DFT results

hybrid DFT (HSE06) run on GaTaO₄ (C2/m), (100) face, 18.0 Å film finished: ionization energy = 5.6 eV
DFT-PBEsol run on Cu3Au-type MnNi₃ finished: net magnetic moment = 1.1 μB/atom; vs measured: saturation moment per atom = 1.02 μB (atomically ordered)